{"compound": "InGa₄AlAs₆", "space_group": "Pm, monoclinic", "system": "neutral vacant In site, 48-atom cell, from the pure elements", "method": "PBEsol", "formation energy [eV]": 2.7}
{"compound": "TiSi₃O₈", "space_group": "P3, trigonal", "system": "neutral vacant O site (site 1 of 4), 36-atom cell, from the pure elements", "method": "r2SCAN+D3(BJ)", "formation energy [eV]": 5.6}
{"compound": "ordered Cd₀.₆₂₅Hg₀.₃₇₅Se₀.₇₅Te₀.₂₅", "space_group": "P1, triclinic", "system": "neutral Hg self-interstitial, 32-atom cell, from the pure elements", "method": "r2SCAN", "formation energy [eV]": 1.8}
{"compound": "Hf₆Zr₂Mn", "space_group": "P6̄2m, hexagonal", "system": "neutral Hf antisite on the Zr site, 27-atom cell, from the pure elements", "method": "HSE06", "remark": "doubtful: it includes the strain energy of another functional's geometry", "formation energy [eV]": 0.0}
{"compound": "La₃Pt₂", "space_group": "R3̄, rhombohedral", "system": "neutral Pt antisite on the La site (14-fold site), 30-atom cell, La-rich", "method": "PBEsol", "formation energy [eV]": 1.4}
{"compound": "MgZr3", "space_group": "P4/mmm", "system": "neutral Zr vacancy (next to 12 Zr), 36-atom cell, Mg-rich", "method": "mBEEF", "remark": "doubtful: it includes the strain energy of another functional's geometry", "formation energy [eV]": 2.7}
{"compound": "Hf₂WSi₃C₆", "space_group": "P3m1, trigonal", "system": "neutral C antisite on the Si site (site 2 of 3), 36-atom cell, from the pure elements", "method": "HSE06", "remark": "doubtful: it includes the strain energy of another functional's geometry", "formation energy [eV]": 5.2}
{"compound": "ZrFeCo₄", "space_group": "F4̄3m, cubic", "system": "neutral Fe antisite on the Co site, 24-atom cell, from the pure elements", "method": "PBEsol", "formation energy [eV]": 0.0}
{"compound": "Ge₁₁Si", "space_group": "P31m, trigonal", "system": "neutral Li interstitial, 72-atom cell, Ge-rich", "method": "AM05", "remark": "doubtful: it includes the strain energy of another functional's geometry", "formation energy [eV]": 0.0}
{"compound": "WTiMo₂Te₈", "space_group": "P6̄m2, hexagonal", "system": "neutral W antisite on the Mo site, 48-atom cell, from the pure elements", "method": "OFR2", "remark": "doubtful: it includes the strain energy of another functional's geometry", "formation energy [eV]": 0.6}
{"compound": "Co₂Al₂Ge", "space_group": "P3̄m1, trigonal", "system": "neutral Ge antisite on the Al site, 30-atom cell, from the pure elements", "method": "mBEEF", "remark": "doubtful: it includes the strain energy of another functional's geometry", "formation energy [eV]": 0.3}
{"compound": "ordered Na₀.₅Li₀.₅YF₄", "space_group": "Cmcm, orthorhombic", "system": "neutral Li self-interstitial, 24-atom cell, from the pure elements", "method": "r2SCAN+D3(BJ)", "formation energy [eV]": 1.2}
{"compound": "Ti₂RhSi₂", "space_group": "P4/mbm, tetragonal", "system": "neutral Si antisite on the Rh site, 30-atom cell, from the pure elements", "method": "PBEsol", "formation energy [eV]": 2.3}
{"compound": "SnPbS₂", "space_group": "Pmmm, orthorhombic", "system": "neutral vacant S site (next to 6 Sn), 24-atom cell, from the pure elements", "method": "r2SCAN", "formation energy [eV]": 2.3}
{"compound": "Sc₄AgZn₂Al", "space_group": "R3̄m, rhombohedral", "system": "neutral Sc antisite on the Al site, 32-atom cell, from the pure elements", "method": "PBEsol", "formation energy [eV]": 1.8}
{"compound": "HfFeB4", "space_group": "Cmmm", "system": "neutral C interstitial, 24-atom cell, from the pure elements", "method": "optB86b-vdW", "remark": "doubtful: it includes the strain energy of another functional's geometry", "formation energy [eV]": 4.8}